{"compound": "t-PbTiO3(001) (space group P4mm) between Ni-terminated NiAl(001) electrodes in short circuit", "system": "16 cation layers, TiO2 below, PbO above, CsCl-type NiAl lattice-matched to the film, abrupt interfaces, monodomain", "method": "PBEsol on r²SCAN+rVV10 geometries", "remark": "not checked against measurements", "energy of the up-polarized state relative to the down-polarized state [J/m2]": -0.51}
{"compound": "shorted capacitor of wurtzite Al0.67Sc0.33N (0001) on Pt(111) and under Hf-ended HfN(111)", "system": "8 cation planes thick, ordered alloy with zigzag chains of the rarer cation, fcc Pt and rock-salt HfN strained to fit the film, abrupt single-domain model", "method": "LDA on r²SCAN+rVV10 geometries", "remark": "not checked against measurements", "energy of the up-polarized state relative to the down-polarized state [J/m2]": 1.95}
{"compound": "a shorted capacitor of polar (Pca21) ZrO2 (001) between Ti-ended TiN(111) electrodes", "system": "8 cation planes thick, rock-salt TiN strained to fit the film, abrupt single-domain model, polarization counted from cubic fluorite, with 1 O removed for each outermost cation at its top interface", "method": "RPBE on r²SCAN+rVV10 geometries", "remark": "not checked against measurements", "energy of the up-polarized state relative to the down-polarized state [J/m2]": -0.14}
{"compound": "short-circuited Al/PbTiO3/Al heterostructure (tetragonal P4mm film, all layers (001)-oriented)", "system": "16 cation planes, TiO2/PbO terminated (bottom/top), fcc Al electrodes strained to the film, abrupt monodomain model", "method": "RPBE on r²SCAN+rVV10 geometries", "remark": "not checked against measurements; an electrode reconstructed", "energy of the up-polarized state relative to the down-polarized state [J/m2]": -1.77}
{"compound": "polar Pca2_1 Hf0.5Zr0.5O2(001) slab between the Ti faces of two TiN(111) electrodes shorted together", "system": "8 cation planes thick, ordered alloy, rock-salt TiN strained to fit the film, abrupt single-domain model, polarization counted from cubic fluorite, with Zr in place of all the outermost cations at its top interface", "method": "RPBE on r²SCAN+rVV10 geometries", "remark": "not checked against measurements", "energy of the up-polarized state relative to the down-polarized state [J/m2]": 0.06}
{"compound": "a shorted capacitor of wurtzite Al0.67Sc0.33N (0001) on Mo(110) and under Ru(0001)", "system": "8 cation planes thick, ordered alloy with zigzag chains of the rarer cation, bcc Mo and hcp Ru strained to fit the film, abrupt single-domain model", "method": "PBEsol on r²SCAN+rVV10 geometries", "remark": "not checked against measurements; an energy is sensitive to the k-mesh", "energy of the up-polarized state relative to the down-polarized state [J/m2]": -0.60}
{"compound": "wurtzite Al0.67Sc0.33N(0001) capacitor with short-circuited Mo(110) electrodes", "system": "8 cation planes thick, ordered alloy with zigzag chains of the rarer cation, bcc Mo strained to fit the film, abrupt single-domain model, with Ta in place of the metal of the electrode's first plane at its top interface", "method": "PBEsol with a finer k-mesh on r²SCAN+rVV10 geometries", "remark": "not checked against measurements", "energy of the up-polarized state relative to the down-polarized state [J/m2]": 0.19}